| formula | symmetry | case | functional | remark | result |
|---|---|---|---|---|---|
| tetragonal YC2(001) surface | - | thickness t = 12.3 Å | LDA | doubtful: it includes the strain energy of another functional's geometry | γ_surf 1.3 J/m^2 |
| YPd3Se4 | Pm-3n | neutral O interstitial, 32-atom cell | r2SCAN-L | doubtful: the moment doesn't fit the electron count, so bands are partly filled on this k-mesh | total magnetic moment per cell 0.589 μB; highest spin magnetic moment among all atomic sites 0.426 μB |